Simulation summary

When tetragonal BaWO4 is calculated with GGA-PBEsol, the bulk modulus is 63 GPa. When it is measured, the bulk modulus is 57 GPa. When the (100) face of triclinic CuV2O6 (P-1) (film thickness 10.4 Å) is calculated with GGA-PBEsol, the ionization energy is 6.7 eV. When a neutral vacancy on the Al sublattice (VAl) in tetragonal Cu3Al (P4/mmm) (32 atoms per supercell) is calculated with GGA-PBE, the density of states within about 0.4 eV of the Fermi level is 0.321 states/eV per atom. We ran SevenNet-l3i5 (machine-learned potential) on tetragonal Fe3C2 (I4/mmm) (remark: doubtful: it relaxed to a cell whose proportions differ from the given one's by over 8%) and found that its lowest optical phonon at the zone centre (negative if imaginary) is 37.57 cm⁻¹. When the (001) surface of orthorhombic TiNiSi (Pnma) (13.9 Å film) is calculated with GGA-PBEsol, the mean distance to the nearest neighbour is 2.373 Å, the distance between the film's outermost nuclei is 12.66 Å and the shortest distance between two atoms is 2.248 Å. When In4PSb2As (Pm) is calculated with PET-OMat-S (machine-learned potential), the longitudinal speed of sound in a polycrystal is 3.775 km/s, the transverse speed of sound in a polycrystal is 2.107 km/s and the elastic Debye temperature is 219.9 K. When monoclinic Cd2Al4Se5S3 (Cm) is calculated with DFT-LDA, the energy of mixing from CdAl2S4 and CdAl2Se4 in the I41/amd structure is 12.27 meV/atom. When orthorhombic TiSnF8 (Cmmm) is calculated with PBE+D3(BJ) (remark: doubtful: the cell and its end members may not have kept one structure), the energy of mixing from SnF4 and TiF4 in the I4/mmm structure is 0.798 meV/atom. We ran GGA-PBE on the (100) face of orthorhombic Sb2Te3 (Immm) (film thickness 8.6 Å) (remark: doubtful: the cells may differ in a second way, such as a distortion that only some of them made, so their differences needn't come from the stated change) and found that its density of states within about 0.2 eV of the Fermi level is 0.435 states/eV per atom. When the (100) face of monoclinic NiCu6 (C2/m) (film thickness 12.4 Å) is calculated with DFT-LDA, the density of states within about 0.2 eV of the Fermi level is 0.433 states/eV per atom. We ran GGA-PBE on the (11-20) surface of ZrWC (P3m1) (7.9 Å film) and found that its mean distance to the nearest neighbour is 2.120 Å, its distance between the film's outermost nuclei is 6.492 Å and its shortest distance between two atoms is 1.998 Å. We ran PBEsol0 on trigonal ordered GaP0.5As0.5 (P3m1) and found that its computed band gap is 2.2 eV. In experiments on GaP0.5As0.5 (alloy, F-43m), the band gap is 2.05 eV.